We ran RPBE on the IrNbTa(0 0 1) surface (space group Cmmm) (remark: on the Nb6Ir5 side of (001), C next to Nb, H to Nb and Ta) and found that its final-state energy E_FS for CH4 dissociation (adjacent fragments, RPBE) is -0.84 eV. When the Pd13Ir3Sb16(10-10) surface (space group P-3m1) is calculated with RPBE (remark: on the second side of (10−10), next to Ir), the final-state energy E_FS for CH4 dissociation (adjacent fragments, RPBE) is 1.21 eV.